Computed values

Q: What does r²SCAN-L give for the point defect $\mathrm{Fe_{W}}$ (site 1 of 2) in W$_3$NbSe$_8$ (Imm2, orthorhombic) (1 in 6) (remark: doubtful: it includes the strain energy of another functional's geometry)?
A: The substitution energy is 0.89 eV.